In the lab, Cl5Ta (C2/m) shows a formation enthalpy of -859 kJ/mol, or -1.484 eV/atom (monoclinic, 298 K). r²SCAN+rVV10, corrected for spin-orbit coupling gives monoclinic Cl5Ta (No. 12) an E_f of -1.65 eV per atom.